Computed values

| formula | system | theory | remark | on-site force constant of Cr (softest direction) [eV/Å²] | on-site force constant of Cr (intermediate direction) [eV/Å²] | on-site force constant of Cr (stiffest direction) [eV/Å²] |
|---|---|---|---|---|---|---|
| α-Al2O3 | chromium at the aluminum position, charge state -1, 4 unpaired electrons | GGA-PBEsol | sensitive to a small gap between the defect's levels | 13.8 | 18.9 | 20.4 |